DFT results

Within DFT-HSE06, Ba3GeO4 (Pmn2_1, No. 31) is found to have a calculated band gap of 3.59 eV.

Within DFT-r2SCAN, SrSbO3 (P2_1/c, No. 14) is found to have a calculated band gap of 1.47 eV.

Within G0W0 with spin-orbit coupling, YSbS3 (P2_1/c, No. 14) is found to have a calculated band gap of 2.33 eV.

Y2Te4O11 (C2/c, No. 15) was studied in DFT-HSE06, where its calculated band gap equals 4.73 eV.

Within QSGW, AgAsS (Pnma) is found to have a calculated band gap of 0.97 eV.

Within G0W0 with spin-orbit coupling, Cs3GaSe3 (P2_1/c, No. 14) is found to have a calculated band gap of 3.96 eV.

Bi2Sn3Se6 (R-3m, No. 166) was studied in DFT-HSE06, where its calculated band gap equals 0.48 eV.

Within HSE06 with spin-orbit coupling, stannite Cu2ZnSiTe4 is found to have a calculated band gap of 0.80 eV. In experiments on Cu2ZnSiTe4 (I-42m), the band gap is 1.47 eV (stannite, 300 K, direct).